DFT results

[r²SCAN] Sc4Ir7Ge6 (Im-3m), (110) surface, ending in Sc2IrGe2 over 2 Ir: work function φ = 3.68 eV